formula, space group, case, theory, longest In bond length in the first coordination shell [Å], relative volume change [%]
In3SbTe2, Immm, at 0.5 GPa, DFT-r2SCAN, 3.129, -0.977